BEEF-vdW on rev-vdW-DF2 geometries gives an ordered monolayer of the sulfonic acid C10H5F17O3S (R-SO3H → RSO3* + H*, R = 1H,1H,2H,2H-perfluorodecyl, H* on a surface anion) on pristine m-WO$_3$(001) (remark: not checked against measurements; a small difference, which magnifies errors; at one density or more, protons moved, so the layer isn't quite the equation's product) an incremental reaction energy per added molecule (1.84 → 3.69 nm⁻², negative if exothermic) of -1.9 eV.

PBEsol predicts that RP-structured Ca$_2$HfO$_4$ ((001) film at 0% biaxial strain, space group Pbca, the ideal Ruddlesden-Popper cell's axes a ≤ b, single domain at 0 K and fixed strain) (remark: not checked against measurements) has a smallest principal component of the static permittivity tensor of 14.4, a principal static dielectric constant ε$_2$ (ε$_1$ ≤ ε$_2$ ≤ ε$_3$) of 20.9 and a max. principal static k-value of 22.2.

HISS gives amorphous InGaZnO$_4$ (quenching rate = 270 K/ps) containing one interstitial O$_2$ molecule (site: beside a void, form at q = 0: triplet O$_2$, metal bonds: none on either O, E$_C$ − E$_F$ = 0 eV, reference: O$_2$(g)) (remark: a learned potential made the glass; not checked against measurements, and a related check on crystals missed; without dispersion; one site in one model) a formation energy of the defect in the 0 charge state of 0.37 eV.

transition-state theory on r²SCAN+rVV10 predicts that a single Mo adatom atop a coherently strained Nb monolayer on Mo(110) (remark: not checked against measurements; the added element's arrangement is assumed) has an adatom hop rate per path along the easy diffusion direction at 25 °C of 1.6e+07 s⁻¹, an adatom hop rate per path along the easy diffusion direction at 100 °C of 1.7e+08 s⁻¹, an adatom hop rate per path along the easy diffusion direction at 250 °C of 2.5e+09 s⁻¹ and an adatom hop rate per path along the easy diffusion direction at 400 °C of 1.1e+10 s⁻¹.